Computed values

Q: What does r²SCAN+rVV10 give for a hexagonal Na3As (0001)/cubic BaSnO3 (100) stack?
A: The interfacial work of separation is 1.72 J/m², the minimum atom–atom distance between film and substrate is 2.29 angstrom and the interfacial dipole energy is -1.80 eV.

Q: What does r²SCAN+rVV10 with HSE06 band edges give for a tetragonal MgAs4 (100)/tetragonal Sr3Ti2O7 (001) junction, lattice match 2?
A: The valence band step from Sr3Ti2O7 to MgAs4 is 0.911 eV and the conduction band step from Sr3Ti2O7 to MgAs4 is -1.14 eV.

Q: What does r²SCAN+rVV10 give for a cubic Mg2Sn (111)/cubic Xe (111) stack?
A: The interfacial work of separation is 0.139 J/m², the minimum atom–atom distance between film and substrate is 3.65 angstrom and the interfacial dipole energy is 0.223 eV.

Q: What does r²SCAN+rVV10 with HSE06 band edges give for an orthorhombic Rh2S3 (001)/orthorhombic SrZrO3 (001) junction?
A: The valence band step from SrZrO3 to Rh2S3 is 2.43 eV and the conduction band step from SrZrO3 to Rh2S3 is -1.73 eV.

Task: estimate the HSE06 with r²SCAN's spin-orbit shift result for a WTeS/MoSeTe heterobilayer.
Answer: calculated Eg(MoSeTe) 1.59 eV and calculated Eg(WTeS) 1.65 eV

Task: estimate the r²SCAN result for the C impurity in Cu at T = 400 K.
Answer: free energy of grain boundary segregation -0.802 eV, minimum segregation energy -0.960 eV and excess volume per solute atom 9.58 Å^3

Task: estimate the r²SCAN+rVV10 result for an orthorhombic Ag2BaSnS4 (001)/rhombohedral Al2O3 (01-12) stack.
Answer: interfacial work of separation 0.796 J/m², minimum atom–atom distance between film and substrate 2.37 angstrom and interfacial dipole energy 0.248 eV

Task: estimate the r²SCAN+rVV10 result for a cubic SrTl (110)/rhombohedral NaErS2 (10-14) stack.
Answer: minimum atom–atom distance between film and substrate 2.99 angstrom and interfacial dipole energy 0.114 eV

Q: What does r²SCAN+rVV10 with HSE06 band edges give for P63/mmc InGaO3(0001) on R-3m YOF(0001)?
A: The valence band step from YOF to InGaO3 is -0.686 eV and the conduction band step from YOF to InGaO3 is -4.05 eV.

Q: What does r²SCAN+rVV10 with HSE06 band edges give for a GaSe (0001) (P6_3/mmc)/tetragonal AgGaS2 (110) junction?
A: The valence band step from AgGaS2 to GaSe is 1.04 eV and the conduction band step from AgGaS2 to GaSe is 0.562 eV.

Q: What does r²SCAN+rVV10 give for a δ-Ni2Si (100)/tetragonal SrWO4 (112) stack?
A: The minimum atom–atom distance between film and substrate is 1.92 angstrom and the interfacial dipole energy is 0.857 eV.

Task: estimate the r²SCAN with HSE06 band edges result for a film of Mg3Hf on amorphous HfO2 (remark: a learned potential made the glass; doubtful).
Answer: hole Schottky barrier 4.56 eV